First-principles data

Within VASP (HSE06 single points, Freysoldt), threefold vacancy in HfO2, 5 nm on 3.35 nm of SiO2 is found to have a BE of 0.000 eV, a memory window (MW) of 4.77 V, a log10 retention time (s) of 7.72 and a log10 of the erase time in seconds of 0.119. the N$_2$/NaF(001) adsorption system at a substrate strain of +2% was studied in VASP (PBE-D3), where its BE equals 0.0852 eV.